[DFT-r2SCAN] InCu2Ga3O6 [C2/m] (remark: doubtful: the cell and its end members may not have kept one structure): formation energy referenced to the R-3m phases of CuGaO₂ and InGaO₂ = 96.04 meV/atom